Relaxed structures from a DFT study of GaMe3 adsorbed on α-cristobalite SiO2(101) with 4.9 OCH3 per nm²

They can include metastable forms and reference structures, such as a clean host or a free molecule. Learned potentials proposed many of the starting structures, and made any amorphous part.

A slab (C11GaH41O64Si32), relaxed in r2SCAN+rVV10 with the first 40 atoms held:
149
Lattice="12.8567 0 0 -2.0524 12.6918 0 0 0 31" pbc="T T F"
H 7.08 2.814 5
H 3.353 5.987 5
H -0.375 9.16 5
H 8.755 12.333 5
H 1.73 0.184 5.474
H 10.859 3.357 5.474
H 7.132 6.53 5.474
H 3.405 9.703 5.474
O 5.86 1.102 6.332
O 2.133 4.275 6.332
O 11.262 7.448 6.332
O 7.535 10.621 6.332
Si 6.589 2.542 6.355
Si 2.862 5.715 6.355
Si -0.866 8.888 6.355
Si 8.264 12.061 6.355
Si 2.254 0.294 6.843
O 9.267 0.518 6.773
Si 11.383 3.467 6.843
O 5.539 3.691 6.773
Si 7.656 6.64 6.843
O 1.812 6.864 6.773
Si 3.929 9.813 6.843
O 10.941 10.037 6.773
O 0 2.816 6.898
O 9.129 5.989 6.898
O 5.402 9.162 6.898
O 1.675 12.335 6.898
Si 5.232 0.017 7.345
O 2.383 1.84 7.29
Si 1.505 3.19 7.345
O 11.512 5.013 7.29
Si 10.634 6.363 7.345
O 7.785 8.186 7.29
Si 6.907 9.536 7.345
O 4.058 11.358 7.29
O 7.806 2.577 7.414
O 4.078 5.75 7.414
O 0.351 8.923 7.414
O 9.48 12.096 7.414
Si 9.107 1.722 7.844
Si 5.375 4.889 7.842
Si 1.648 8.065 7.843
Si 10.776 11.237 7.842
O 10.41 2.674 7.863
O 6.677 5.847 7.867
O 2.953 9.018 7.867
O -0.773 12.188 7.867
O 5.269 0.642 8.838
O 1.542 3.827 8.831
O 10.689 7.002 8.825
O 6.922 10.155 8.845
O 8.926 1.136 9.334
O 5.173 4.257 9.313
O 1.439 7.472 9.329
O 10.547 10.637 9.32
O 9.407 5.233 10.235
Si 4.736 0.335 10.329
O 0.29 2.064 10.277
Si 1.002 3.514 10.32
Si 10.124 6.679 10.302
O 5.658 8.424 10.336
Si 6.411 9.852 10.348
O 1.974 11.575 10.303
O 9.073 7.828 10.72
Si 9.563 1.304 10.813
O 3.682 1.463 10.786
Si 5.799 4.397 10.794
O -0.049 4.648 10.772
Si 2.055 7.589 10.815
O -0.192 10.097 10.804
Si -1.669 10.754 10.795
O 5.363 10.992 10.823
O 11.026 0.632 10.887
O 7.278 3.76 10.874
O 3.529 6.933 10.864
O 5.919 5.95 11.211
Si 12.546 0.985 11.319
O 9.681 2.847 11.257
Si 8.781 4.19 11.306
Si 5.042 7.3 11.307
O 2.18 9.136 11.286
Si 1.298 10.494 11.286
O -1.526 12.294 11.26
O 5.96 0.372 11.387
O 2.229 3.556 11.371
O 11.331 6.716 11.378
O 7.633 9.877 11.398
O 8.583 0.504 11.813
Si 3.506 2.691 11.832
O 4.84 3.613 11.829
Si -0.236 5.861 11.832
O 1.09 6.799 11.834
Si 8.926 9.008 11.823
O 10.25 9.946 11.829
Si 5.236 12.257 11.818
O -0.185 1.644 12.785
O 8.84 4.894 12.752
O 5.101 7.868 12.822
O 1.287 11.163 12.764
H 3.902 10.152 12.949
O 3.225 2.195 13.343
O -0.505 5.363 13.34
O 8.684 8.426 13.304
O 5.113 11.798 13.389
H 6.971 4.449 13.568
H 7.479 6.16 13.632
H 0.725 3.727 13.72
C 7.819 5.126 13.71
H -0.4 10.39 13.71
H 8.353 11.74 13.749
H 4.368 0.512 13.772
H 4.717 6.062 13.803
C 4.3 10.687 13.81
H 7.569 2.092 13.912
H 10.056 6.969 13.874
C 4.557 7.139 13.915
C 0.672 10.534 13.881
H 10.777 12.571 13.893
C -0.045 0.964 14.026
H 3.482 7.328 14.001
C 4.201 1.527 14.141
H 5.15 2.07 14.144
H 9.314 2.195 14.103
C 0.479 4.705 14.136
H 1.131 9.562 14.089
H 1.391 5.306 14.202
C 9.714 7.962 14.173
H 10.564 8.65 14.169
H 4.931 10.011 14.384
H 3.487 11.062 14.429
H 0.891 1.283 14.488
C 8.395 1.866 14.592
H 11.971 1.223 14.67
H 8.235 4.946 14.701
H 7.63 10.436 14.691
H 0.804 11.184 14.747
C 7.9 11.494 14.713
H 5.053 7.473 14.827
H 0.062 4.578 15.134
Ga 6.338 12.641 15.065
H 3.819 1.482 15.162
H 9.301 7.92 15.18
H 8.248 2.473 15.49
H 8.665 11.622 15.485
H 4.083 12.578 16.342
C 5.083 12.172 16.523
H 4.989 11.1 16.711
H 5.444 12.632 17.449

A slab (C11GaH41O64Si32), relaxed in r2SCAN+rVV10 with the first 40 atoms held:
149
Lattice="12.8567 0 0 -2.0524 12.6918 0 0 0 31" pbc="T T F"
H 7.08 2.814 5
H 3.353 5.987 5
H -0.375 9.16 5
H 8.755 12.333 5
H 1.73 0.184 5.474
H 10.859 3.357 5.474
H 7.132 6.53 5.474
H 3.405 9.703 5.474
O 5.86 1.102 6.332
O 2.133 4.275 6.332
O 11.262 7.448 6.332
O 7.535 10.621 6.332
Si 6.589 2.542 6.355
Si 2.862 5.715 6.355
Si -0.866 8.888 6.355
Si 8.264 12.061 6.355
Si 2.254 0.294 6.843
O 9.267 0.518 6.773
Si 11.383 3.467 6.843
O 5.539 3.691 6.773
Si 7.656 6.64 6.843
O 1.812 6.864 6.773
Si 3.929 9.813 6.843
O 10.941 10.037 6.773
O 0 2.816 6.898
O 9.129 5.989 6.898
O 5.402 9.162 6.898
O 1.675 12.335 6.898
Si 5.232 0.017 7.345
O 2.383 1.84 7.29
Si 1.505 3.19 7.345
O 11.512 5.013 7.29
Si 10.634 6.363 7.345
O 7.785 8.186 7.29
Si 6.907 9.536 7.345
O 4.058 11.358 7.29
O 7.806 2.577 7.414
O 4.078 5.75 7.414
O 0.351 8.923 7.414
O 9.48 12.096 7.414
Si 9.107 1.722 7.844
Si 5.375 4.889 7.842
Si 1.648 8.065 7.843
Si 10.776 11.237 7.842
O 10.41 2.674 7.863
O 6.677 5.847 7.867
O 2.953 9.018 7.867
O -0.772 12.187 7.867
O 5.27 0.64 8.839
O 1.541 3.828 8.83
O 10.69 7.002 8.825
O 6.921 10.154 8.846
O 8.929 1.136 9.334
O 5.173 4.257 9.313
O 1.437 7.471 9.328
O 10.547 10.638 9.321
O 9.404 5.234 10.234
Si 4.735 0.334 10.33
O 0.289 2.063 10.274
Si 1 3.513 10.319
Si 10.123 6.68 10.301
O 5.656 8.425 10.339
Si 6.411 9.852 10.348
O 1.971 11.575 10.303
O 9.073 7.83 10.716
Si 9.563 1.306 10.814
O 3.682 1.464 10.785
Si 5.798 4.397 10.795
O -0.051 4.647 10.773
Si 2.053 7.588 10.814
O -0.192 10.096 10.805
Si -1.67 10.754 10.796
O 5.364 10.993 10.823
O 11.027 0.635 10.895
O 7.276 3.76 10.875
O 3.527 6.931 10.862
O 5.919 5.951 11.212
Si 12.548 0.987 11.321
O 9.681 2.85 11.257
Si 8.779 4.192 11.306
Si 5.039 7.299 11.307
O 2.181 9.134 11.284
Si 1.298 10.492 11.286
O -1.526 12.293 11.262
O 5.957 0.369 11.391
O 2.227 3.555 11.37
O 11.329 6.715 11.377
O 7.633 9.876 11.399
O 8.58 0.509 11.813
Si 3.505 2.691 11.831
O 4.838 3.614 11.829
Si -0.238 5.861 11.832
O 1.088 6.798 11.833
Si 8.926 9.007 11.822
O 10.249 9.945 11.829
Si 5.236 12.257 11.819
O -0.174 1.651 12.783
O 8.838 4.895 12.752
O 5.092 7.866 12.823
O 1.289 11.158 12.766
H 3.889 10.165 12.958
O 3.223 2.196 13.342
O -0.507 5.364 13.34
O 8.684 8.418 13.3
O 5.12 11.799 13.391
H 6.972 4.441 13.569
H 7.473 6.154 13.638
H 0.75 3.745 13.706
C 7.817 5.12 13.713
H -0.386 10.359 13.712
H 8.396 11.798 13.677
H 4.363 0.512 13.769
H 4.705 6.061 13.805
C 4.304 10.691 13.816
H 7.555 2.067 13.915
H 10.057 6.964 13.874
C 4.534 7.138 13.91
C 0.683 10.52 13.883
H -1.981 12.593 13.897
C -0.017 0.982 14.029
H 3.456 7.318 13.977
C 4.196 1.525 14.141
H 5.145 2.068 14.148
H 9.294 2.225 14.123
C 0.476 4.709 14.138
H 1.157 9.555 14.091
H 1.374 5.328 14.232
C 9.714 7.957 14.171
H 10.564 8.646 14.167
H 4.938 10.006 14.376
H 3.504 11.068 14.45
H 0.889 1.359 14.507
C 8.382 1.862 14.602
H 7.685 10.459 14.579
C 7.953 11.516 14.636
H 11.973 1.189 14.657
H 8.236 4.939 14.702
H 0.806 11.171 14.749
H 5.012 7.48 14.829
Ga 6.383 12.631 15.047
H 0.046 4.551 15.126
H 3.811 1.478 15.16
H 9.3 7.916 15.178
H 8.723 11.618 15.406
H 8.207 2.454 15.504
H 4.181 12.506 16.413
C 5.191 12.107 16.54
H 5.117 11.03 16.7
H 5.587 12.544 17.462

A slab (C11GaH41O64Si32), relaxed in r2SCAN+rVV10 with the first 40 atoms held:
149
Lattice="12.8567 0 0 -2.0524 12.6918 0 0 0 31" pbc="T T F"
H 7.08 2.814 5
H 3.353 5.987 5
H -0.375 9.16 5
H 8.755 12.333 5
H 1.73 0.184 5.474
H 10.859 3.357 5.474
H 7.132 6.53 5.474
H 3.405 9.703 5.474
O 5.86 1.102 6.332
O 2.133 4.275 6.332
O 11.262 7.448 6.332
O 7.535 10.621 6.332
Si 6.589 2.542 6.355
Si 2.862 5.715 6.355
Si -0.866 8.888 6.355
Si 8.264 12.061 6.355
Si 2.254 0.294 6.843
O 9.267 0.518 6.773
Si 11.383 3.467 6.843
O 5.539 3.691 6.773
Si 7.656 6.64 6.843
O 1.812 6.864 6.773
Si 3.929 9.813 6.843
O 10.941 10.037 6.773
O 0 2.816 6.898
O 9.129 5.989 6.898
O 5.402 9.162 6.898
O 1.675 12.335 6.898
Si 5.232 0.017 7.345
O 2.383 1.84 7.29
Si 1.505 3.19 7.345
O 11.512 5.013 7.29
Si 10.634 6.363 7.345
O 7.785 8.186 7.29
Si 6.907 9.536 7.345
O 4.058 11.358 7.29
O 7.806 2.577 7.414
O 4.078 5.75 7.414
O 0.351 8.923 7.414
O 9.48 12.096 7.414
Si 9.107 1.722 7.845
Si 5.375 4.889 7.842
Si 1.648 8.065 7.843
Si 10.776 11.237 7.842
O 10.41 2.674 7.863
O 6.677 5.847 7.867
O 2.953 9.018 7.867
O -0.772 12.187 7.867
O 5.267 0.641 8.839
O 1.541 3.831 8.829
O 10.685 7.002 8.826
O 6.922 10.154 8.845
O 8.93 1.137 9.336
O 5.172 4.255 9.313
O 1.436 7.471 9.327
O 10.545 10.639 9.32
O 9.405 5.23 10.237
Si 4.734 0.333 10.329
O 0.294 2.059 10.263
Si 1.001 3.512 10.316
Si 10.123 6.677 10.304
O 5.66 8.421 10.337
Si 6.411 9.85 10.347
O 1.975 11.571 10.305
O 9.072 7.825 10.726
Si 9.562 1.303 10.817
O 3.679 1.458 10.789
Si 5.797 4.393 10.794
O -0.053 4.642 10.773
Si 2.053 7.586 10.813
O -0.194 10.097 10.801
Si -1.671 10.755 10.796
O 5.36 10.989 10.819
O 11.027 0.635 10.899
O 7.276 3.758 10.875
O 3.528 6.932 10.859
O 5.917 5.947 11.212
Si 12.551 0.99 11.315
O 9.677 2.846 11.265
Si 8.778 4.19 11.309
Si 5.04 7.297 11.306
O 2.176 9.131 11.287
Si 1.295 10.49 11.286
O -1.528 12.294 11.263
O 5.96 0.371 11.386
O 2.229 3.555 11.367
O 11.331 6.712 11.377
O 7.632 9.878 11.398
O 8.582 0.497 11.814
Si 3.503 2.688 11.832
O 4.838 3.608 11.829
Si -0.237 5.856 11.831
O 1.09 6.791 11.831
Si 8.924 9.009 11.825
O 10.248 9.946 11.829
Si 5.234 12.252 11.816
O -0.158 1.669 12.77
O 8.836 4.896 12.754
O 5.094 7.863 12.822
O 1.281 11.156 12.765
H 3.897 10.143 12.932
O 3.216 2.198 13.344
O -0.507 5.362 13.341
O 8.68 8.435 13.309
O 5.104 11.787 13.385
H 6.965 4.461 13.572
H 7.475 6.172 13.622
H 0.759 3.75 13.71
C 7.813 5.138 13.709
H -0.421 10.416 13.71
H 4.345 0.506 13.774
H 4.676 6.058 13.792
C 4.288 10.675 13.797
H 8.325 11.756 13.786
H 7.509 2.066 13.862
H 10.061 6.978 13.863
C 4.533 7.138 13.909
C 0.655 10.526 13.877
H 10.799 12.617 13.909
C -0.118 1.006 14.027
H 3.46 7.342 13.989
C 4.182 1.52 14.146
H 9.239 2.226 14.13
C 0.48 4.712 14.14
H 1.086 9.537 14.065
H 5.135 2.057 14.157
H 1.374 5.336 14.235
C 9.709 7.963 14.175
H 10.553 8.659 14.189
H 4.915 9.998 14.373
H 3.471 11.049 14.411
H 11.815 1.205 14.572
H 0.734 1.393 14.587
C 8.31 1.872 14.582
H 8.229 4.966 14.702
H 7.608 10.46 14.743
H 5.029 7.459 14.825
H 0.812 11.156 14.752
C 7.868 11.521 14.75
H 0.049 4.554 15.128
Ga 6.286 12.651 15.072
H 3.793 1.473 15.163
H 9.29 7.9 15.179
H 8.103 2.482 15.466
H 8.625 11.669 15.527
H 4.024 12.567 16.336
C 5.025 12.167 16.522
H 4.937 11.094 16.704
H 5.378 12.626 17.45

A slab (C11GaH41O64Si32), relaxed in r2SCAN+rVV10 with the first 40 atoms held:
149
Lattice="12.8567 0 0 -2.0524 12.6918 0 0 0 31" pbc="T T F"
H 7.08 2.814 5
H 3.353 5.987 5
H -0.375 9.16 5
H 8.755 12.333 5
H 1.73 0.184 5.474
H 10.859 3.357 5.474
H 7.132 6.53 5.474
H 3.405 9.703 5.474
O 5.86 1.102 6.332
O 2.133 4.275 6.332
O 11.262 7.448 6.332
O 7.535 10.621 6.332
Si 6.589 2.542 6.355
Si 2.862 5.715 6.355
Si -0.866 8.888 6.355
Si 8.264 12.061 6.355
Si 2.254 0.294 6.843
O 9.267 0.518 6.773
Si 11.383 3.467 6.843
O 5.539 3.691 6.773
Si 7.656 6.64 6.843
O 1.812 6.864 6.773
Si 3.929 9.813 6.843
O 10.941 10.037 6.773
O 0 2.816 6.898
O 9.129 5.989 6.898
O 5.402 9.162 6.898
O 1.675 12.335 6.898
Si 5.232 0.017 7.345
O 2.383 1.84 7.29
Si 1.505 3.19 7.345
O 11.512 5.013 7.29
Si 10.634 6.363 7.345
O 7.785 8.186 7.29
Si 6.907 9.536 7.345
O 4.058 11.358 7.29
O 7.806 2.577 7.414
O 4.078 5.75 7.414
O 0.351 8.923 7.414
O 9.48 12.096 7.414
Si 9.108 1.72 7.844
Si 5.376 4.891 7.84
Si 1.65 8.064 7.847
Si 10.773 11.235 7.838
O 10.407 2.679 7.863
O 6.678 5.847 7.865
O 2.952 9.022 7.865
O -0.774 12.185 7.867
O 5.271 0.626 8.85
O 1.532 3.83 8.828
O 10.672 7.011 8.825
O 6.936 10.163 8.835
O 8.948 1.13 9.336
O 5.176 4.265 9.312
O 1.468 7.473 9.337
O 10.516 10.618 9.305
Si 4.707 0.377 10.343
O 0.223 2.139 10.319
Si 0.976 3.568 10.319
O 9.315 5.346 10.287
Si 10.098 6.758 10.311
Si 6.387 9.92 10.33
O 1.88 11.65 10.339
O 5.589 8.518 10.355
O -0.057 4.733 10.736
O 9.08 7.939 10.717
O 5.371 11.114 10.728
Si 9.558 1.335 10.822
O 3.698 1.562 10.759
Si 5.808 4.451 10.786
Si 2.059 7.633 10.834
O -0.234 10.08 10.78
Si -1.691 10.78 10.77
O 7.273 3.778 10.874
O 3.534 6.991 10.944
O 11.012 0.657 10.962
O 5.955 6.017 11.145
O -1.497 12.336 11.145
O 9.697 2.895 11.208
Si 12.552 1 11.336
Si 8.773 4.218 11.303
Si 5.065 7.35 11.337
O 2.162 9.195 11.26
Si 1.235 10.522 11.287
O 5.901 0.376 11.442
O 2.204 3.618 11.368
O 11.306 6.776 11.383
O 7.596 9.966 11.395
O 8.519 0.62 11.832
Si 3.504 2.779 11.816
O 4.824 3.718 11.833
Si -0.254 5.923 11.82
O 1.065 6.866 11.847
Si 8.892 9.107 11.827
Si 5.224 12.303 11.808
O 10.211 10.054 11.85
O -0.102 1.53 12.848
O 8.832 4.84 12.795
H 3.739 10.283 12.758
O 1.162 11.147 12.783
O 5.208 7.864 12.863
O 3.229 2.275 13.324
O -0.54 5.381 13.312
O 8.612 8.543 13.308
O 5.165 11.701 13.338
H 1.519 0.508 13.646
H 0.609 3.696 13.725
H -0.424 10.175 13.72
C 4.134 10.742 13.663
H 8.405 12.231 13.701
H 6.559 6.601 13.808
H 9.815 6.923 13.807
H 4.276 0.571 13.869
C 0.484 0.746 13.89
C 5.553 7.003 13.949
C 0.634 10.404 13.878
H 5.198 2.088 13.992
H 8.317 3.179 13.958
C 8.984 4.046 13.97
H 4.841 6.177 14.037
H 1.183 9.468 14.02
H 9.98 1.199 14.079
C 4.215 1.631 14.127
H 10.017 3.704 14.06
C 0.441 4.705 14.102
H 1.387 5.253 14.103
H 10.719 12.521 14.051
C 9.584 7.932 14.152
H 10.506 8.521 14.178
H 3.336 11.251 14.201
H 4.582 9.966 14.276
C 10.06 0.191 14.484
H 0.456 1.343 14.802
H 8.735 4.671 14.828
H 0.731 11.015 14.776
H 5.532 7.597 14.861
H 6.843 9.622 15.013
H 0.06 4.652 15.122
H 3.92 1.735 15.171
H 9.163 7.892 15.157
Ga 6.343 12.135 15.207
H 10.794 0.214 15.296
H 6.956 1.578 15.518
C 6.539 10.272 15.838
H 6.043 0.153 16.04
C 7.033 0.615 16.027
H 5.652 9.853 16.319
H 7.348 10.249 16.575
H 7.302 0.819 17.067

A slab (C11GaH41O64Si32), relaxed in r2SCAN+rVV10 with the first 40 atoms held:
149
Lattice="12.8567 0 0 -2.0524 12.6918 0 0 0 31" pbc="T T F"
H 7.08 2.814 5
H 3.353 5.987 5
H -0.375 9.16 5
H 8.755 12.333 5
H 1.73 0.184 5.474
H 10.859 3.357 5.474
H 7.132 6.53 5.474
H 3.405 9.703 5.474
O 5.86 1.102 6.332
O 2.133 4.275 6.332
O 11.262 7.448 6.332
O 7.535 10.621 6.332
Si 6.589 2.542 6.355
Si 2.862 5.715 6.355
Si -0.866 8.888 6.355
Si 8.264 12.061 6.355
Si 2.254 0.294 6.843
O 9.267 0.518 6.773
Si 11.383 3.467 6.843
O 5.539 3.691 6.773
Si 7.656 6.64 6.843
O 1.812 6.864 6.773
Si 3.929 9.813 6.843
O 10.941 10.037 6.773
O 0 2.816 6.898
O 9.129 5.989 6.898
O 5.402 9.162 6.898
O 1.675 12.335 6.898
Si 5.232 0.017 7.345
O 2.383 1.84 7.29
Si 1.505 3.19 7.345
O 11.512 5.013 7.29
Si 10.634 6.363 7.345
O 7.785 8.186 7.29
Si 6.907 9.536 7.345
O 4.058 11.358 7.29
O 7.806 2.577 7.414
O 4.078 5.75 7.414
O 0.351 8.923 7.414
O 9.48 12.096 7.414
Si 9.106 1.718 7.849
Si 5.375 4.892 7.841
Si 1.647 8.065 7.838
Si 10.78 11.239 7.846
O 10.407 2.675 7.864
O 6.679 5.845 7.867
O 2.954 9.017 7.867
O -0.773 12.191 7.864
O 5.259 0.648 8.834
O 1.542 3.816 8.836
O 10.672 6.994 8.833
O 6.942 10.161 8.837
O 8.916 1.132 9.34
O 5.156 4.29 9.321
O 1.428 7.456 9.314
O 10.588 10.638 9.329
Si 4.702 0.364 10.322
O 0.257 2.066 10.284
Si 0.975 3.508 10.317
O 9.382 5.232 10.258
Si 10.103 6.678 10.309
O 5.634 8.447 10.305
Si 6.388 9.878 10.325
O 1.896 11.626 10.299
O -0.066 4.672 10.736
O 9.048 7.819 10.74
Si 9.523 1.283 10.833
O 3.67 1.522 10.76
Si 5.764 4.442 10.806
Si 2.049 7.603 10.793
Si -1.666 10.788 10.822
O 5.354 11.037 10.753
O 10.992 0.635 10.935
O 7.233 3.781 10.887
O 3.515 6.93 10.861
O -0.19 10.134 10.913
O 5.906 5.993 11.239
O 2.203 9.152 11.221
O 9.626 2.834 11.276
Si 8.742 4.183 11.307
Si 5.018 7.342 11.297
Si 1.329 10.511 11.318
O -1.555 12.327 11.275
O 5.92 0.394 11.383
Si 12.511 1.021 11.378
O 2.179 3.569 11.399
O 11.302 6.704 11.394
O 7.596 9.888 11.397
O 8.535 0.492 11.84
Si 3.479 2.721 11.832
O 4.792 3.676 11.839
Si -0.237 5.872 11.806
O 1.068 6.836 11.821
Si 8.896 9.026 11.811
O 10.217 9.958 11.809
Si 5.168 12.241 11.821
O -0.225 1.65 12.829
O 8.794 4.868 12.773
O 5.05 7.971 12.793
O 1.455 11.106 12.819
O 3.235 2.204 13.343
O -0.455 5.343 13.323
O 8.645 8.485 13.315
O 4.893 11.709 13.323
H 6.951 4.266 13.554
H 4.39 0.512 13.709
C 7.755 4.985 13.735
H 7.346 5.997 13.705
H 9.877 6.858 13.741
H 9.454 11.842 13.695
H 1.124 4.08 13.836
H 3.363 7.372 13.845
H 6.067 10.045 13.76
H 4.739 6.247 13.929
C 4.454 7.304 13.897
H 2.84 10.03 13.919
H -1.245 10.521 13.928
H 1.159 9.432 14.03
C 1.789 10.325 13.959
C 4.24 1.522 14.094
H 9.56 1.506 14.064
H 5.191 2.062 14.061
C 9.664 7.866 14.101
H 10.587 8.452 14.079
C 5.89 11.063 14.114
H 6.832 11.619 14.089
H 9.924 3.226 14.179
C 0.632 4.997 14.174
H 1.376 5.798 14.206
H -0.98 12.215 14.278
Ga 12.026 1.922 14.508
C 10.12 2.251 14.631
C -1.504 11.321 14.621
H 8.177 4.792 14.723
C 9.844 11.522 14.665
H 4.797 7.792 14.81
H 1.622 10.942 14.843
H 9.318 10.602 14.924
H 3.899 1.468 15.129
H 9.302 7.816 15.129
H 5.526 11.034 15.142
H 0.233 4.849 15.178
H 1.563 2.098 15.265
H 9.552 12.263 15.421
H -1.112 11.051 15.605
H 9.772 2.256 15.665
C 0.624 1.952 15.8
H 0.671 1.005 16.339
H 0.491 2.749 16.532

A slab (C11GaH41O64Si32), relaxed in r2SCAN+rVV10 with the first 40 atoms held:
149
Lattice="12.8567 0 0 -2.0524 12.6918 0 0 0 31" pbc="T T F"
H 7.08 2.814 5
H 3.353 5.987 5
H -0.375 9.16 5
H 8.755 12.333 5
H 1.73 0.184 5.474
H 10.859 3.357 5.474
H 7.132 6.53 5.474
H 3.405 9.703 5.474
O 5.86 1.102 6.332
O 2.133 4.275 6.332
O 11.262 7.448 6.332
O 7.535 10.621 6.332
Si 6.589 2.542 6.355
Si 2.862 5.715 6.355
Si -0.866 8.888 6.355
Si 8.264 12.061 6.355
Si 2.254 0.294 6.843
O 9.267 0.518 6.773
Si 11.383 3.467 6.843
O 5.539 3.691 6.773
Si 7.656 6.64 6.843
O 1.812 6.864 6.773
Si 3.929 9.813 6.843
O 10.941 10.037 6.773
O 0 2.816 6.898
O 9.129 5.989 6.898
O 5.402 9.162 6.898
O 1.675 12.335 6.898
Si 5.232 0.017 7.345
O 2.383 1.84 7.29
Si 1.505 3.19 7.345
O 11.512 5.013 7.29
Si 10.634 6.363 7.345
O 7.785 8.186 7.29
Si 6.907 9.536 7.345
O 4.058 11.358 7.29
O 7.806 2.577 7.414
O 4.078 5.75 7.414
O 0.351 8.923 7.414
O 9.48 12.096 7.414
Si 9.102 1.718 7.836
Si 10.777 11.236 7.845
O 10.406 2.672 7.868
Si 5.379 4.891 7.85
O 6.682 5.845 7.862
Si 1.654 8.064 7.852
O 2.95 9.028 7.862
O -0.777 12.193 7.867
O 5.244 0.664 8.826
O 1.504 3.823 8.832
O 10.677 7.003 8.827
O 6.926 10.201 8.821
O 8.884 1.087 9.302
O 5.209 4.292 9.34
O 1.505 7.476 9.349
O 10.573 10.633 9.332
O 5.598 8.445 10.192
Si 4.672 0.415 10.313
Si 0.946 3.586 10.325
O 9.336 5.306 10.288
Si 10.093 6.732 10.302
Si 6.317 9.883 10.283
O 1.825 11.696 10.298
O 0.187 2.157 10.362
O 3.662 1.596 10.741
O -0.079 4.761 10.739
O 9.041 7.898 10.683
O 5.279 11.036 10.734
Si 9.502 1.256 10.781
Si 5.798 4.489 10.838
Si -1.697 10.795 10.828
O 10.969 0.59 10.87
Si 2.08 7.667 10.855
O -0.23 10.14 10.949
O 7.266 3.819 10.98
O 3.545 7.033 11.045
O 9.667 2.816 11.154
O 5.941 6.044 11.219
O 2.179 9.235 11.242
O -1.554 12.351 11.238
Si 12.465 1.005 11.329
Si 8.809 4.173 11.31
Si 1.287 10.575 11.326
O 5.901 0.435 11.362
O 2.177 3.654 11.365
O 11.287 6.804 11.387
Si 5.094 7.425 11.367
O 7.527 9.926 11.367
O 8.505 0.514 11.809
Si 3.469 2.8 11.81
Si -0.26 5.96 11.818
O 1.048 6.912 11.847
Si 8.833 9.085 11.752
O 10.145 10.026 11.84
Si 5.141 12.25 11.787
O 4.795 3.726 11.853
O 12.505 1.568 12.848
O 9.049 4.745 12.807
O 5.341 8.117 12.771
O 1.389 11.223 12.809
O 8.522 8.46 13.248
O 3.133 2.272 13.302
O -0.547 5.422 13.315
O 4.935 11.678 13.288
H 4.391 0.675 13.727
H 10.2 3.253 13.686
H 0.391 3.598 13.654
H 9.715 6.826 13.749
H 0.854 0.24 13.895
C 9.384 3.938 13.93
H 7.09 5.548 13.852
H 10.517 8.418 13.859
C -0.107 0.752 13.988
C 0.391 4.619 14.036
H 1.401 5.029 13.96
C 9.589 7.871 14.03
H 1.064 9.521 13.978
C 1.635 10.454 13.982
H 11.955 0.011 14.119
H 6.842 0.898 14.129
C 4.085 1.637 14.144
H 2.7 10.22 14.06
Ga 6.492 7.994 14.199
H 4.963 2.274 14.284
H 8.513 3.37 14.271
H 3.235 7.898 14.316
C 5.033 12.559 14.401
H 9.709 4.602 14.731
C 6.755 6.13 14.71
H 3.199 6.198 14.742
H 6.887 10.435 14.663
H 1.328 11.049 14.844
H 6.044 12.535 14.813
H -0.081 1.403 14.861
H 5.792 5.733 15.04
H 0.897 7.252 15.019
H 3.613 1.471 15.114
H 0.088 4.62 15.084
C 3.064 7.206 15.141
H 9.307 7.953 15.079
H 4.332 12.225 15.168
C 6.513 9.615 15.274
H 7.472 6.004 15.523
H 5.502 9.87 15.598
C 1.686 7.385 15.762
H 3.854 7.37 15.88
H 1.572 8.383 16.192
H 7.144 9.509 16.158
H 1.51 6.663 16.562
